BaZn2Sb2 [No. 129] by PET-OMat-S (machine-learned potential) (remark: without LO-TO splitting) -> top optical phonon 158 cm-1
PdNi6 [No. 166] by MEAM (force field) (remark: without LO-TO splitting) -> top optical phonon 304 cm-1
Sc2PdZn6 [C2/m] by SevenNet-0 (machine-learned potential) (remark: doubtful: it relaxed to a cell whose proportions differ from the given one's by over 8%; without LO-TO splitting) -> top optical phonon 226 cm-1
SrAgAl2Si [No. 44] by PBEsol (remark: without LO-TO splitting) -> top optical phonon 382 cm-1
Ba3LaAg4 [No. 123] by MACE-MPA-0 (machine-learned potential) (remark: without LO-TO splitting) -> top optical phonon 88 cm-1
Sn2Si7C [No. 160] by PBEsol (remark: without LO-TO splitting) -> top optical phonon 714 cm-1
CaZn2Bi2 [P-3m1] by PBEsol (remark: without LO-TO splitting) -> top optical phonon 170 cm-1
SrCuPtGe2 [I-4m2] by PBEsol (remark: without LO-TO splitting) -> top optical phonon 214 cm-1
Ba5Se4Te [No. 71] by PET-OMAD-S (machine-learned potential) (remark: without LO-TO splitting) -> top optical phonon 144 cm-1
Ti3Mo5 [C2/m] by PBEsol (remark: without LO-TO splitting) -> top optical phonon 296 cm-1
MnCo4Pd [No. 10] by r2SCAN (remark: without LO-TO splitting) -> top optical phonon 307 cm-1
CaHgO2 [No. 194] by PBEsol (remark: without LO-TO splitting) -> top optical phonon 728 cm-1
Hf4InGaN2 [P-6m2] by PBEsol (remark: without LO-TO splitting) -> top optical phonon 545 cm-1
TaNbGe4 [No. 12] by PET-OMat-S (machine-learned potential) (remark: without LO-TO splitting) -> top optical phonon 212 cm-1
Fe3Ir [No. 166] by SevenNet-l3i5 (machine-learned potential) (remark: without LO-TO splitting) -> top optical phonon 265 cm-1
Cd2SnO4 [No. 12] by PBEsol (remark: without LO-TO splitting) -> top optical phonon 625 cm-1
Sc5GeSe5 [C2/m] by PET-OMat-S (machine-learned potential) (remark: without LO-TO splitting) -> top optical phonon 250 cm-1
Hf2SSe3 [No. 31] by PET-OMAD-S+D3(BJ) (machine-learned potential) (remark: without LO-TO splitting) -> top optical phonon 302 cm-1
In2AlAs2Sb [I-4m2] by PBEsol (remark: without LO-TO splitting) -> top optical phonon 323 cm-1
Fe8Al2Si [No. 12] by PET-OMat-S (machine-learned potential) (remark: without LO-TO splitting) -> top optical phonon 360 cm-1
Hf2ZrCN2 [No. 71] by PBEsol (remark: without LO-TO splitting) -> top optical phonon 609 cm-1
Mg4YAg [No. 51] by PBEsol (remark: without LO-TO splitting) -> top optical phonon 298 cm-1
MgAgCu [No. 129] by PET-MAD-S 1.6 (machine-learned potential) (remark: without LO-TO splitting) -> top optical phonon 259 cm-1
V3CoNi2 [No. 123] by PET-OMat-S (machine-learned potential) (remark: without LO-TO splitting) -> top optical phonon 283 cm-1